Simulation summary

r2SCAN+rVV10 gives ferroelectric orthorhombic (Pca2_1) Hf0.5Zr0.5O2(111) sandwiched between short-circuited Pt(111) electrodes (6 cation planes thick, ordered alloy, fcc Pt strained to fit the film, abrupt single-domain model, polarization counted from cubic fluorite, with Si in place of all the outermost cations at its top interface, polarized toward the top interface, at the interface that the polarization points away from) (remark: not checked against measurements; an electrode reconstructed) an areal density of contacts from the film's Hf to the electrode's Pt of 13.3 per nm², a shortest length of contacts from the film's Hf to the electrode's Pt of 3.09 Å and a mean length of contacts from the film's Hf to the electrode's Pt of 3.46 Å.